## rock-salt zirconium carbide, at 12 GPa
PBEsol results
bulk modulus B: 283 GPa
experimental value: ZrC (rock salt, Fm-3m) at ambient pressure: bulk modulus = 223 GPa (single crystal, from measured single-crystal elastic constants)

## B2 ruthenium aluminide
PBEsol results
bulk modulus B: 221 GPa
experimental value: bulk modulus = 208 GPa

## hcp sodium
PET-OMAD-S (machine-learned potential) results
bulk modulus B: 8 GPa
experimental value: Na (Im-3m): bulk modulus = 6.6 GPa (isothermal)

## rubidium arsenide (space group P63/mmc)
PBEsol results
bulk modulus B: 12 GPa

## LuHgSn (space group F-43m)
PBEsol results
bulk modulus B: 64 GPa

## PtAgCu2 (space group I-4m2)
EAM (force field) results
bulk modulus B: 139 GPa

## alpha-Zr (space group P63/mmc)
PBE results
bulk modulus B: 94 GPa
experimental value: bulk modulus = 95.3 GPa (hcp, 298 K, self-consistent average of single-crystal elastic constants)

## ordered Ta0.25Nb0.75 (space group P4/mmm)
PBEsol results
bulk modulus B: 189 GPa

## Li2ClF (space group P4/mmm)
PBEsol results
bulk modulus B: 45 GPa

## NiAs-type PtSn (space group P63/mmc), at 2 GPa
PET-OMAD-S (machine-learned potential) results
bulk modulus B: 145 GPa

## LaPdPb2 (space group P4/mmm)
PBEsol results
bulk modulus B: 73 GPa

## ordered Sc0.5Ga0.5N (space group P3m1), +3% biaxial strain in the (0001) plane
PBEsol results
bulk modulus B: 126 GPa

## NbTa2VC4 (space group P4/mmm)
PBEsol results
bulk modulus B: 330 GPa

## half-Heusler HfNiSi
PBEsol results
bulk modulus B: 168 GPa

## InB3P4 (space group I-42m)
PBEsol results
bulk modulus B: 128 GPa

## face-centered cubic aluminum, at 10 GPa
PBE results
bulk modulus B: 121 GPa
experimental value: Al (Fm-3m) at ambient pressure: bulk modulus = 70 GPa